Calculated properties

crystal & space group & case & functional & remark & result \\
\hline
triclinic C$_2$H$_8$NNaO$_6$P$_2$ & P-1 & holes & HSE06 + spin-orbit coupling & - & thermoelectric power (TEP) at 600 K with doping of 1e+18 per cubic centimetre 728 μV K⁻¹; thermoelectric power (TEP) at 600 K with doping of 1e+19 per cubic centimetre 530 μV K⁻¹; thermoelectric power (TEP) at 600 K with doping of 1e+20 per cubic centimetre 332 μV K⁻¹; thermoelectric power (TEP) at 600 K with doping of 1e+21 per cubic centimetre 139 μV K⁻¹ \\
NASICON NaO$_{12}$P$_3$Ti$_2$ & - & - & r2SCAN meta-GGA & - & root-mean-square displacement of Na along one axis at 0 K 0.074 Å; root-mean-square displacement of Ti along one axis at 0 K 0.039 Å; root-mean-square displacement of P along one axis at 0 K 0.039 Å; root-mean-square displacement of O along one axis at 0 K 0.061 Å \\
triclinic CuO$_8$W$_2$Zn & P1 & 600 K & r2SCAN meta-GGA & - & frequency at 50% cumulative lattice thermal conductivity 60 cm⁻¹; frequency at 90% cumulative lattice thermal conductivity 344 cm⁻¹ \\
orthorhombic Cd$_2$HgTe$_3$ & Cmc2$_1$ & - & r2SCAN+rVV10 & - & root-mean-square displacement of Hg along one axis at 0 K 0.049 Å; root-mean-square displacement of Cd along one axis at 0 K 0.050 Å; root-mean-square displacement of Te along one axis at 0 K 0.043 Å \\
monoclinic S$_2$SeZr & P2$_1$/m & - & r2SCAN+rVV10 & without LO-TO splitting & highest-frequency Γ mode without LO–TO splitting 531 cm⁻¹ \\
tetragonal Ge$_3$IrLa & I4mm & electrons & HSE06 + spin-orbit coupling & - & thermoelectric power (TEP) at room temperature with doping of 1e+18 per cubic centimetre 1 μV K⁻¹; thermoelectric power (TEP) at room temperature with doping of 1e+19 per cubic centimetre 1 μV K⁻¹; thermoelectric power (TEP) at room temperature with doping of 1e+20 per cubic centimetre 1 μV K⁻¹; thermoelectric power (TEP) at room temperature with doping of 1e+21 per cubic centimetre 1 μV K⁻¹ \\
rhombohedral Bi$_2$CaSe$_4$ & R-3m & - & r2SCAN + spin-orbit coupling & The undoped crystal's own electrons and holes change the coefficient by 10 μV/K or more up to 10¹⁸ per cm³ at 600 K and up to 10¹⁹ at 900 K, and the second set's often at heavier doping and lower temperature too. Those values, of which some even have their sign reversed, hang on the gap, and on giving electrons and holes the same relaxation time. r2SCAN usually makes a gap too narrow. HSE06 gives these bands a gap of 0.58 eV & intrinsic S at room temperature (DOS scattering model) -505 μV K⁻¹; intrinsic S at T = 600 K (DOS scattering model) -299 μV K⁻¹; intrinsic S at T = 900 K (DOS scattering model) -209 μV K⁻¹ \\
monoclinic CaO$_6$RuSrY & Pc & 300 K & r2SCAN meta-GGA & - & intragrain lattice thermal conductivity along a for a grain size of 100 nm 2.1 W/(m K); lattice contribution to the thermal conductivity along b within one grain of size 100 nm 2.1 W/(m K); intragranular κ$_{lat}$ along the c axis (grain size 100 nm) 2.0 W/(m K) \\